## Tl$_6$TaNbO$_8$ (space group Amm2)
RPBE results
hole mass (harmonic mean over directions): 0.777 m_e

## GeTiO4 (space group P-421m)
GLLB-SC results
remark: doubtful: the differences between the cells may be largely numerical noise or rounding
hole mass (harmonic mean over directions): 3.435 m_e

## Si2GeN4 (space group P21/m), -2.4% biaxial strain in the (100) plane
GFN1-xTB (tight binding) results
hole mass (harmonic mean over directions): 2.009 m_e
energy relative to the unstrained cell: 13.81 meV/atom
mean in-plane stress, positive in tension: -7.980 GPa

## LaBiIn2O6 (space group P-3m1)
GGA-PBEsol results
hole mass (harmonic mean over directions): 1.973 m_e